Compound, Symmetry, Method, Colour CIELAB (L*), Colour CIELAB (a*), Colour CIELAB (b*), Colour CIELAB (C*)
tetragonal NiPtZn2, "I4/mmm, #139", r2SCAN, 79, 3, 0.00, 3
tetragonal Sr2InBi5, "I4/mmm, #139", r2SCAN+rVV10, 89, 0.00, 3, 3